CCSD(T)//PBE0-D3(BJ) gives the gas-phase reaction CHCCHCHCCH → CHCCHCHCC + H (remark: not checked against measurements) a reaction enthalpy at 298 K of 542.7 kJ/mol.
r2SCAN-D4//ωB97X-D3(BJ) gives the gas-phase dissociative electron attachment e⁻ + ZrCl3(NHMe) → ZrCl2(NHMe)⁻ + Cl (remark: not checked against measurements) a thermochemical threshold energy at 0 K of 4.35 eV.